DFT results

When Cs2MgH4 in I4/mmm (+1.6% uniaxial strain along [100]) is calculated with AM05 (remark: without LO-TO splitting), the highest-frequency Γ mode without LO–TO splitting is 991 cm⁻¹.

We ran PBEsol+SOC on Pd3Ga in Pm-3m and found that its D(E) averaged from about 0.2 eV below to about 0.2 eV above E_F is 0.895 states/eV per atom and its average electron speed at the Fermi level is 3.140 10⁵ m/s.

We ran r²SCAN on Nb2Fe3Co in R-3m (remark: doubtful) and found that its cell volume per atom is 14 Å^3/atom.

When CsAlSeS in #40 (+1% strain along the [001] axis, no transverse cell relaxation) is calculated with MACE-MPA-0 (machine-learned potential), the E(ε) − E(0) is 0.142 meV/atom and the tension-positive uniaxial stress is 0.126 GPa.

When Pb5Se4Te in C2/m (+0.75% uniaxial strain along [001]) is calculated with HSE06, the calculated band gap is 0.8 eV.

We ran LDA on graphite (C) in #194 (+2% axial strain in the [1-100] direction) and found that its E(ε) − E(0) is 11.09 meV/atom and its tension-positive uniaxial stress is 20.39 GPa.

We ran HSE06 on IrPt4 in #87 and found that its elastic stiffness c33 is 391.2 GPa, its elastic stiffness c44 is 63.98 GPa, its Hill-averaged Poisson ratio is 0.396, its longitudinal wave speed c_L in a polycrystal is 4.232 km/s, its transverse wave speed c_T in a polycrystalline solid is 1.754 km/s and its Debye temperature Θ_D from the average sound velocity is 240.2 K.

We ran GGA-PBEsol on Ti2SiN in #194 and found that its elastic stiffness c33 is 376.3 GPa, its elastic stiffness c44 is 165.8 GPa, its Hill-averaged Poisson ratio is 0.238, its longitudinal wave speed c_L in a polycrystal is 8.705 km/s, its transverse wave speed c_T in a polycrystalline solid is 5.102 km/s and its Debye temperature Θ_D from the average sound velocity is 735.3 K.